* KI3 (I-4m2): DFT (PBE) formation energy -0.75 eV per atom; vs experiment: KI3 (phase not stated): formation enthalpy = -76.6 kcal/mol (298 K)
* ordered Na0.5Li1.5PtBi (R3m): r2SCAN meta-GGA formation energy -0.50 eV per atom
* ThZrSb (P4/nmm): r2SCAN+rVV10 formation energy -0.80 eV per atom
* CrO2 (R-3m): r2SCAN+U formation energy -1.84 eV per atom; vs experiment: CrO2 (P42/mnm): formation enthalpy = -598 kJ/mol (298 K)
* PdICl (Pc): r2SCAN+rVV10 formation energy -0.46 eV per atom
* Ta8V2W2O7 (Cmmm): DFT (PBE) formation energy -1.46 eV per atom
* U3Co2Si7 (Cmmm): r2SCAN meta-GGA formation energy -0.51 eV per atom
* RbMgAlF6 (P4mm): HSE06 hybrid DFT formation energy -3.51 eV per atom
* RhCdH (P4/mmm): r2SCAN meta-GGA formation energy -0.10 eV per atom
* V2F5 (P2_1/c): r2SCAN+U formation energy -3.09 eV per atom
* CaLaF5 (I4_1md): r2SCAN meta-GGA formation energy -4.32 eV per atom
* MnO (P63/mmc): r2SCAN+U+rVV10 formation energy -1.94 eV per atom; vs experiment: MnO (cubic, Fm-3m): formation enthalpy = -385.1 kJ/mol (298 K)
* CePdP (P63/mmc): r2SCAN meta-GGA formation energy -1.38 eV per atom
* RuTeSe (Pmn2_1): r2SCAN+rVV10 formation energy -0.45 eV per atom
* Ba3La2As4 (P6_3/mcm): r2SCAN meta-GGA formation energy -1.16 eV per atom
* K2As (R-3m): HSE06 hybrid DFT formation energy -0.39 eV per atom